* InTe (indium monotelluride), sheet, double layer, interlayer rotation 180°, Te–Te eclipsed across the interface: DFT (LDA) binding energy per unit area between the two layers 0.069 J/m²